Computed values

NbO₁₅P₅ [C2] was studied in DFT-r2SCAN, where its electronic permittivity equals 2.83, its lowest optical vibration equals -53 cm⁻¹ and its highest vibration at Γ, with the longitudinal shift equals 1386 cm⁻¹.
Within DFT-r2SCAN, CsF₄Lu [P4/nmm] is found to have an electronic permittivity of 2.17, a lowest optical vibration at Γ of -36 cm⁻¹ and a highest vibration at Γ, with the longitudinal shift of 569 cm⁻¹.